[r2SCAN+U+rVV10] CsTl2MnBr5 (space group I4/mcm): sizes of spin moments (with spin-orbit coupling, Mn) = 4.40 μB
[r2SCAN+U] VMn₂SbO₆ (space group No. 14): sizes of spin moments (with spin-orbit coupling, Mn) = 4.20 μB, sizes of spin moments (with spin-orbit coupling, V) = 1.52 μB
[r²SCAN] AgFe₄Hf (space group No. 216): sizes of spin moments (with spin-orbit coupling, Hf) = 0.55 μB, sizes of spin moments (with spin-orbit coupling, Fe) = 2.64 μB, net spin moment (with spin-orbit coupling) = 9.18 μB per formula unit
[r2SCAN+rVV10] PaNiCsSe₃ (space group No. 11): sizes of spin moments (with spin-orbit coupling, Ni) = 0.11 μB, sizes of spin moments (with spin-orbit coupling, Pa) = 0.19 μB, net spin moment (with spin-orbit coupling) = 0.11 μB per formula unit
[r²SCAN] U₂O₂Te (space group No. 139): sizes of spin moments (with spin-orbit coupling, U) = 2.13 μB, net spin moment (with spin-orbit coupling) = 5.76 μB per formula unit
[r2SCAN+U] TlBa2YCu2O7 (space group P4/mmm): sizes of spin moments (with spin-orbit coupling, Cu) = 0.58 μB
[r2SCAN+U] CeAg₂TlBr₆ (space group No. 146): sizes of spin moments (with spin-orbit coupling, Ce) = 1.00 μB, net spin moment (with spin-orbit coupling) = 0.99 μB per formula unit
[r2SCAN+rVV10] ZrVTe4 (space group C2/m): sizes of spin moments (with spin-orbit coupling, V) = 1.76 μB
[r2SCAN+U] CoSb2O6 (space group P-31m): sizes of spin moments (with spin-orbit coupling, Co) = 2.68 μB
[r²SCAN] GaIrNiMg (space group No. 216): sizes of spin moments (with spin-orbit coupling, Ni) = 0.31 μB, net spin moment (with spin-orbit coupling) = 0.32 μB per formula unit
[r²SCAN] PdPbCs₂F₆ (space group No. 225): sizes of spin moments (with spin-orbit coupling, Pd) = 1.37 μB
[r2SCAN+U] Cs2UBr6 (space group Fm-3m): sizes of spin moments (with spin-orbit coupling, U) = 1.84 μB, net spin moment (with spin-orbit coupling) = 1.90 μB per formula unit
[r²SCAN] IrCoFe₄ (space group No. 12): sizes of spin moments (with spin-orbit coupling, Fe) = 3.04 μB, sizes of spin moments (with spin-orbit coupling, Co) = 2.02 μB, sizes of spin moments (with spin-orbit coupling, Ir) = 0.81 μB, net spin moment (with spin-orbit coupling) = 14.39 μB per formula unit
[r²SCAN] KCoHfS3 (space group P21/m): sizes of spin moments (with spin-orbit coupling, Co) = 1.71 μB
[r²SCAN] Nb₃PuK₂O₁₂ (space group No. 166): sizes of spin moments (with spin-orbit coupling, Pu) = 1.08 μB
[r2SCAN+U] Mg2HfVO6 (space group P1): sizes of spin moments (with spin-orbit coupling, V) = 0.77 μB, net spin moment (with spin-orbit coupling) = 1.00 μB per formula unit
[r2SCAN+rVV10] AmAgRaSe₃ (space group No. 63): sizes of spin moments (with spin-orbit coupling, Am) = 5.81 μB, net spin moment (with spin-orbit coupling) = 5.86 μB per formula unit
[r2SCAN+rVV10] Ce₂AsI₂ (space group No. 164): sizes of spin moments (with spin-orbit coupling, Ce) = 1.02 μB, net spin moment (with spin-orbit coupling) = 2.18 μB per formula unit
[r²SCAN] Ir₂LaO₆ (space group No. 162): sizes of spin moments (with spin-orbit coupling, Ir) = 0.53 μB, sizes of spin moments (with spin-orbit coupling, O) = 0.14 μB
[r2SCAN+U] WP₃O₉ (space group No. 9): sizes of spin moments (with spin-orbit coupling, W) = 1.51 μB, net spin moment (with spin-orbit coupling) = 2.96 μB per formula unit
[r²SCAN] Ir₃MnLa₂Si₄ (space group No. 115): sizes of spin moments (with spin-orbit coupling, Mn) = 3.39 μB
[r²SCAN] Ga₃Pt₁₂Mo (space group No. 123): sizes of spin moments (with spin-orbit coupling, Mo) = 0.52 μB, net spin moment (with spin-orbit coupling) = 0.56 μB per formula unit
[r²SCAN] IrRh₂Sr₂ (space group No. 71): sizes of spin moments (with spin-orbit coupling, Rh) = 0.52 μB, sizes of spin moments (with spin-orbit coupling, Ir) = 0.47 μB
[r2SCAN+rVV10] NpBaS₃ (space group No. 62): sizes of spin moments (with spin-orbit coupling, Np) = 2.74 μB, net spin moment (with spin-orbit coupling) = 2.87 μB per formula unit